Formula; Symmetry; Case; Functional; Remark; Result
Ge in hcp Ru at the symmetric tilt grain boundary with boundary plane (11-23) and rotation axis [1-100]; -; substitutional at the most open Ru site, one solute per 0.83 nm²; r2SCAN; this method missed its lab check; E_seg vs. substitutional solute in bulk Ru (E_seg < 0: segregation favored) -0.86 eV
carborundum; P63mc; substitutional Nb on the Si site at the Si-core 30° Shockley partial in the basal plane, 4H polytype, Burgers vector 1/3⟨1-100⟩, line along ⟨11-20⟩, glide plane (0001), core structure: glide set, with its core atoms paired along the line, one defect per 12.3 Å of line; HSE06 on r²SCAN geometries; the same calculation in r2SCAN missed its lab check in Si; "defect–dislocation binding energy at EF = EV + 0.72 eV, positive for attraction 0.75 eV; defect–dislocation binding energy at EF = EV + 2.96 eV, positive for attraction 1.11 eV"
the reaction 5/2 ZrBr4(g) + Si2Cl6(g) + 5 H2(g) → ZrSi2(s) + 3/2 ZrCl4(g) + 10 HBr(g); -; -; r²SCAN+rVV10//rev-vdW-DF2; this method missed its lab check, putting depositions too far uphill; "ZPE-uncorrected reaction energy (electronic energies only) 8.55 eV; Gibbs free energy change at 200 °C for gaseous reactants and products each at 1 bar 6.28 eV; Gibbs free energy change at 300 °C for gaseous reactants and products each at 1 bar 5.84 eV; Gibbs free energy change at 400 °C for gaseous reactants and products each at 1 bar 5.42 eV"
AB-type thermal ALD of CoAl on Al/Co-terminated CoAl(110) (A = Co(CO)3(NO), B = Al(CH3CH(CH2)CH3)3); -; doses: 10 Pa for 2 s then 100 Pa for 10 s, with 5 s purges; a mean-field microkinetic model on r²SCAN+rVV10//rev-vdW-DF2 (worse than guessing on published processes); "this model missed its lab check; growth from the precursor alone may be false; the model has no sink for the precursor's carbon, so any that stays limits growth; saturation is unsure, as dense layers rebuild the surface; the slab's lower magnetic state isn't used; no growth of CoAl, with solid AlN favoured; that may be false, as this functional puts deposition too far uphill"; "net growth per cycle of aluminum at a deposition temperature of 200 °C 0.00 atoms/nm²; net growth per cycle of cobalt at a deposition temperature of 200 °C 0.00 atoms/nm²"
clean m-HfO2(001); -; "surface Hf atom (bonded to 6 O and H; 1.0 Å below the adsorbate-free surface's top heavy atom) beside reacted SiH3(NiPr2) (split into C6H16NSi (on Hf and O) and H (on Hf)), coverage 0.95 × 10¹⁴ cm⁻²"; r²SCAN+rVV10; "the surface is metastable, as it has a lower form; other products may be lower"; "shortest Hf–O bond 2.01 angstrom; distance from Hf to its farthest bonded O neighbor 2.66 angstrom; Hf–H bond length 2.13 angstrom"
wurtzite aluminium nitride; P63mc; Ca_Al–V_N complex, charge 0, atom: N with 3 Al at 1.83 to 1.84 Å and 1 Ca at 2.20 Å, 2.2 Å from the defect; r²SCAN ΔSCF; such values missed their lab check; "ΔEB(N 1s) relative to the perfect crystal -1.02 eV; N 1s BE shift due to initial-state effects, relative to the perfect lattice -0.96 eV; final-state relaxation contribution to the N 1s BE shift from the perfect-lattice value -0.06 eV"
a-InGaZnO (In:Ga:Zn = 2:3:1); -; "O atom (bonded to 1 In and 2 Ga; 3.30 Å from the defect) at interstitial H (charge -1; as H on metal; nearest metals Ga at 1.5 Å, Ga at 2.4 Å, Ga at 2.8 Å, Ga at 3.1 Å and Ga at 3.3 Å)"; HSE06 on r²SCAN geometries; "such values missed their lab check; a learned potential made the glass; usually not the lowest form at this charge; includes a lasting rearrangement of the glass"; ¹⁷O C_Q -5.31 MHz
the second intermediate in the aqueous cleavage of the Si-O bond of Si(OSiH3)2(OH)-OH (a cluster model of SiO2) by F⁻ with NH4⁺; -; "3 further explicit waters, etchant at 1 mol/L, its parts already together, associative path; at this point: adduct"; B3LYP-D4/C-PCM; -; "Si-O bond distance (bond to the leaving group) 1.662 angstrom; new Si–F bond length 1.721 angstrom; bond angle between the newly attached and departing groups 92 deg"